* TiIrRhGa (I-4m2): OFR2 N(E) within ~0.2 eV of E_F 0.266 states/eV per atom, average Fermi velocity 6.658 10⁵ m/s
* MgTaRu2 (Fm-3m): GGA-PBEsol N(E) within ~0.2 eV of E_F 0.744 states/eV per atom, average Fermi velocity 4.123 10⁵ m/s, polycrystalline shear modulus in the Voigt-Reuss-Hill approximation 98.25 GPa, E_VRH 256.2 GPa, elastic stiffness coefficient c11 347.0 GPa, elastic stiffness coefficient c12 153.0 GPa
* CaSiS3 (Pm-3m): WC N(E) within ~0.2 eV of E_F 0.372 states/eV per atom, polycrystalline shear modulus in the Voigt-Reuss-Hill approximation 41.18 GPa, E_VRH 105.0 GPa, elastic stiffness coefficient c11 137.3 GPa, elastic stiffness coefficient c12 48.29 GPa, elastic stiffness coefficient c44 39.09 GPa
* Sc2FeTl4Sn2 (I4/mmm): r²SCAN N(E) within ~0.2 eV of E_F 0.461 states/eV per atom, maximum site-projected spin moment 2.700 μ_B
* Ti6PdSe2 (P-62m), using the Zr6PdSe2 cell parameters: HSEsol N(E) within ~0.2 eV of E_F 0.432 states/eV per atom
* NiAs-type NbS (P63/mmc): r²SCAN N(E) within ~0.2 eV of E_F 0.662 states/eV per atom, average Fermi velocity 5.500 10⁵ m/s
* TaTiCo3Cu (R3m), +0.8% uniaxial strain along [0001]: optB88-vdW N(E) within ~0.2 eV of E_F 1.281 states/eV per atom
* CaGdSeS (P4mm): GGA-PBEsol (remark: not the ground state) N(E) within ~0.2 eV of E_F 1.063 states/eV per atom, spin polarisation near the Fermi level -76.63 %, polycrystalline shear modulus in the Voigt-Reuss-Hill approximation 45.93 GPa, E_VRH 112.9 GPa, elastic stiffness coefficient c11 126.0 GPa, elastic stiffness coefficient c12 67.62 GPa
* Fe2Pd5 (Immm): GGA-PBEsol N(E) within ~0.2 eV of E_F 0.686 states/eV per atom, spin polarisation near the Fermi level -43.96 %, maximum site-projected spin moment 3.162 μ_B
* TiCo2NiSi5 (P3m1): r²SCAN N(E) within ~0.2 eV of E_F 0.383 states/eV per atom
* tin carbide (P-6m2): WC N(E) within ~0.2 eV of E_F 0.468 states/eV per atom, average Fermi velocity 8.230 10⁵ m/s
* Hf3IrAu2Al3 (P-62m), P = 12 GPa: vdW-DF-C09 N(E) within ~0.2 eV of E_F 0.467 states/eV per atom